[r²SCAN+rVV10] Zn₅Te₄S(010) [#44], top layer Zn, then Te, Te, Zn and ZnS, from the bulk band edges: E_vac − E_CBM = 3.7 eV
[r2SCAN] CuCdF₄(101) [#140], top layer F, then Cu, from the bulk band edges: E_vac − E_CBM = 5.3 eV
[HSE06] In4GeS4 [Pa-3], (100) surface, ending in In over In and 2 S, from the bulk band edges: E_vac − E_CBM = 4.1 eV
[r2SCAN] K₂Mn₃S₄(001) [#13], top layer half a layer of K, then Mn, from the bulk band edges: E_vac − E_CBM = 2.9 eV